Simulation summary

When an O atom (bonded to O and Si of the surface) of reacted atomic O (turned into HO2 (with OH from the slab, on Si)) on α-cristobalite SiO$_2$(101) slab with single (Q3) silanols at a coverage of 4.9 nm⁻² (coverage 0.61 per nm²) is calculated with r2SCAN on r2SCAN+rVV10 geometries (remark: other products may be lower), the initial-state Bader charge of O (no core hole) is -0.80 e.

We ran r2SCAN on $\mathrm{Sr_{Hf}}$ in HfZrO$_4$ (HZO) [Pc] (polar orthorhombic phase, Hf and Zr in alternate (001) planes, charge -2, atom: O with 1 Zr at 1.99 Å, 1 Hf at 2.01 Å and 1 Sr at 2.26 Å, 2.3 Å from the defect) and found that its ground-state partial charge on oxygen from Bader analysis is -1.31 e and its O Bader charge variation ΔQ with respect to the perfect lattice is 0.01 e.

When a surface O atom (bonded to H and 2 Ir; donating an H bond to Br; 0.4 Å above the adsorbate-free surface's top heavy atom) beside reacted HBr (split into Br (on Ir) and H (on O)) on Ir(111) with a quarter monolayer of O adsorbed at fcc hollows in a (2×2) pattern (coverage 0.98 per nm²) is calculated with r2SCAN on r2SCAN+rVV10 geometries (remark: other products may be lower), the initial-state Bader charge of O (no core hole) is -1.04 e and the QTAIM charge of O in the presence of the core hole, including the hole's charge is -0.79 e.

When a surface O atom (bonded to 3 Zr, and to Hf of the adsorbate; 0.6 Å below the adsorbate-free surface's top heavy atom) beside the adsorbed product of the step Hf(NEtMe)4 → Hf(NEtMe)3* + NEtMe* on bare monoclinic-phase ZrO$_2$ ($\bar{1}$11) substrate (coverage 0.75 per nm²) is calculated with r2SCAN on r2SCAN+rVV10 geometries (remark: the product may have lower forms), the initial-state Bader charge of O (no core hole) is -1.38 e and the QTAIM charge of O in the presence of the core hole, including the hole's charge is -0.84 e.

When a surface O atom (bonded to 2 Al, and to Ti of the adsorbate; 0.1 Å above the adsorbate-free surface's top heavy atom; one of 2 alike) beside reacted TiCl4 (split into Cl3Ti (on Al and O) and Cl (on Al)) on bare amorphous Al$_2$O$_3$ substrate (coverage 0.90 per nm²) is calculated with r2SCAN on r2SCAN+rVV10 geometries (remark: one small patch, and a learned potential made the glass; other products may be lower), the initial-state Bader charge of O (no core hole) is -1.48 e, the QTAIM charge of O in the presence of the core hole, including the hole's charge is -0.88 e and the max–min spread in initial-state O 1s chemical shifts among like atoms is 0.29 eV.

When an O atom (in C3H5O2; bonded to C, and to Hf of the surface; one of 2 alike) of reacted EtCOOH (split into C3H5O2 (on Hf) and H (on O)) on hydroxyl-covered monoclinic HfO$_2$($\bar{1}$11) with OH densities of 2.3 nm⁻² (terminal) and 2.3 nm⁻² (bridging) (coverage 0.76 per nm²) is calculated with r2SCAN on r2SCAN+rVV10 geometries (remark: other products may be lower), the initial-state Bader charge of O (no core hole) is -1.25 e, the QTAIM charge of O in the presence of the core hole, including the hole's charge is -0.73 e, the core-hole-induced increase in the adsorbate's Bader electron count (overestimates CT) is 0.19 and the max–min spread in initial-state O 1s chemical shifts among like atoms is 0.09 eV.

When a $\mathrm{O_{i}}$-$\mathrm{Ge_{Ga}}$ pair in monoclinic gallium oxide (charge +1, on the Ga site with 6 O at 1.94 to 2.08 Å and the O site with 3 Ga at 1.84 to 1.94 Å) is calculated with r2SCAN, the Bader effective charge of an individual O atom at a distance of 0.9 Å from the defect center is -0.67 e, the mean Bader charge on the 2 O atoms in the lower-valued of 2 groups at 2.0 Å from the defect centre is -1.29 e, the partial charge q from Bader analysis of one O atom 2.0 Å away from the defect center, the higher in signed value of 2 types there is -0.72 e, the Bader effective charge of an individual O atom at a distance of 2.2 Å from the defect center is -1.30 e, the Bader effective charge of an individual O atom at a distance of 2.3 Å from the defect center is -1.29 e and the Bader effective charge of an individual O atom at a distance of 2.8 Å from the defect center is -1.31 e.

We ran r2SCAN on r2SCAN+rVV10 geometries on a surface O atom (bonded to 2 Ta, and to Ti of the adsorbate; 2.6 Å below the adsorbate-free surface's top heavy atom) beside the adsorbed product of the step O-H* + Ti(NMe2)4 → O-Ti(NMe2)3* + HNMe2 on a-Ta$_2$O$_5$ with OH coverage of 4.7 nm⁻² (coverage 0.79 per nm²) (remark: one small patch, and a learned potential made the glass; the surface is metastable, as it has a lower form; the product may have lower forms) and found that its initial-state Bader charge of O (no core hole) is -1.17 e and its QTAIM charge of O in the presence of the core hole, including the hole's charge is -0.72 e.

When an O atom (bonded to 4 Al at 1.78 to 1.95 Å; 3.3 Å into the amorphous Al2O3 from the electrode's outer plane) in a stack of amorphous Al2O3 between W(110) electrodes with 6.2 more O per nm² is calculated with r2SCAN (remark: one small model of the interface; the stack has a lower, rebuilt form), the ground-state atoms-in-molecules (AIM) charge on O is -1.75 e and the increase in electron population on the core-hole atom from states within about 1 eV of the Fermi energy is 0.00.

When $\mathrm{Vac_{O}}$ in cubic scandium oxide [Ia$\bar{3}$] (charge +2, atom: O with 4 Sc at 2.00 to 2.34 Å, 2.7 Å from the defect) is calculated with r2SCAN, the ground-state partial charge on oxygen from Bader analysis is -1.40 e and the O Bader charge variation ΔQ with respect to the perfect lattice is -0.02 e.

We ran r2SCAN on r2SCAN+rVV10 geometries on a surface O atom (bonded to H, Ga and In; 0.1 Å below the adsorbate-free surface's top heavy atom) beside reacted hexafluoroacetylacetone (enol) (split into C5HF6O2 (on In and Zn) and H (on O)) on bare amorphous InGaZnO$_4$ substrate (coverage 0.86 per nm²) (remark: one small patch, and a learned potential made the glass; other products may be lower) and found that its initial-state Bader charge of O (no core hole) is -1.25 e and its QTAIM charge of O in the presence of the core hole, including the hole's charge is -0.78 e.

We ran r2SCAN on r2SCAN+rVV10 geometries on an O atom (bonded to C) of intact adsorbed CO on TiN(100) (clean surface) (coverage 0.86 per nm²) and found that its initial-state Bader charge of O (no core hole) is -1.15 e, its QTAIM charge of O in the presence of the core hole, including the hole's charge is -0.76 e and its core-hole-induced increase in the adsorbate's Bader electron count (overestimates CT) is 1.08.

When an O atom (in C5H11O2; bonded to H and C) of reacted tBuCOOH (turned into C5H11O2 (with H from the slab, on Si)) on Si0.5Ge0.5(100)-(2×1), with one H on each dimer atom (coverage 0.82 per nm²) is calculated with r2SCAN on r2SCAN+rVV10 geometries (remark: one random arrangement of the alloy; other products may be lower), the initial-state Bader charge of O (no core hole) is -1.21 e, the QTAIM charge of O in the presence of the core hole, including the hole's charge is -0.79 e and the core-hole-induced increase in the adsorbate's Bader electron count (overestimates CT) is 0.15.

We ran r2SCAN on a $\mathrm{Vac_{In}}$-$\mathrm{W_{In}}$ pair in bixbyite indium oxide [Ia$\bar{3}$] (charge 0, on the In site with 6 O at 2.18 Å and the In site with 6 O at 2.13 to 2.23 Å, atom: O with 1 W at 1.81 Å and 2 In at 2.25 to 2.48 Å, 1.8 Å from the defect) and found that its ground-state partial charge on oxygen from Bader analysis is -1.08 e and its O Bader charge variation ΔQ with respect to the perfect lattice is 0.21 e.

When F on S's site next to O on S's site in 2H-MoS2 [P63/mmc] (2H polytype, at the measured lattice, charge +1, atom: O with 3 Mo at 2.04 Å and 1 F at 2.38 Å, part of the defect) is calculated with r2SCAN, the ground-state partial charge on oxygen from Bader analysis is -1.04 e.

We ran r2SCAN on r2SCAN+rVV10 geometries on an O atom (bonded to H and C, and to Si of the surface; donating an H bond to O) of intact adsorbed acetylacetone (enol) on bare Pnma-NiSi(010) (shortest cell edge along b) (coverage 0.89 per nm²) (remark: the thin slab distorts; the surface is metastable, as it has a lower form) and found that its initial-state Bader charge of O (no core hole) is -1.34 e, its QTAIM charge of O in the presence of the core hole, including the hole's charge is -0.85 e and its core-hole-induced increase in the adsorbate's Bader electron count (overestimates CT) is 0.49.